r²SCAN run on YZrNi2P2 (P63/mmc) finished: compression modulus = 155 GPa
r2SCAN with independent particles and HSE06's gap run on Mo₂Se₃Te (P3m1) finished: spread in the absorption edge across light polarizations = 0.19 eV, high-frequency dielectric constant ε∞ in the independent-particle approximation = 14.11, theoretical maximum solar cell efficiency for a film 500 nm thick = 19.5 %, abs. coeff. (589 nm) = 22.79 per μm
r²SCAN run on Nb₆Si₅ (Ibam) finished: Ep,mid/Ep,max of the three principal plasma energies = 0.85, total solar absorptance of a smooth, flat surface = 43 %, T_vis (daylight, 10 nm thick film) = 22.1 %, plasmonic FOM (−Re ε/Im ε) at 555 nm = 0.00, reflectance at 555 nm = 50 %, 555 nm reflectivity contrast between light polarizations = 5 points
r2SCAN+U run on Ca₂H₆NiO₆ (P2₁/c) finished: total magnetic moment per atom = 0.00 μ_B/atom
r2SCANh run on O₆SbScZn₂ (R3) (remark: without LO-TO splitting) finished: maximum zone-center phonon frequency (no LO-TO splitting) = 739 1/cm
r2SCAN, from the optical spectrum run on Co2FeAl (Fm-3m) finished: free-carrier plasma frequency ωp = 5.74 eV
r²SCAN run on CdS (P63mc) finished: r2SCAN full-QHA average linear CTE at 300 K = 4.1 ×10⁻⁶ K⁻¹, fraction of the positive contribution to thermal expansion canceled by modes with negative Grüneisen parameters at 300 K (r2SCAN) = 51 %; vs measured: CdS (hexagonal, P63mc): linear thermal expansion coefficient = 4 10⁻⁶/K (300 K)
r2SCANh run on CdHgSeTe (R3m) finished: total magnetic moment per atom = 0.00 μ_B/atom
G0W0 from r2SCAN run on Cr3Si-type PtV₃ finished: τe at 2 eV (G₀W₀) = 4.0 fs, inelastic mean free path of electrons at 2 eV from one-shot GW = 0.7 nm, inelastic mean free path of electrons at 5 eV from one-shot GW = 0.6 nm, G0W0 hole lifetime at 2 eV = 4.2 fs, inelastic scattering length of holes at 2 eV in the G0W0 approximation = 0.8 nm
linear response in r2SCAN run on CrB-type YGe (Cmcm) finished: λe-ph = 0.32
r2SCAN+rVV10 run on half-Heusler PdSnTi finished: density = 7.80 g/cc, formation energy with respect to competing phases = -83 meV atom⁻¹, cohesive energy per atom = 4.92 eV atom⁻¹
r²SCAN run on BeHfTe (P4/nmm) finished: volume = 22.1 Å^3/atom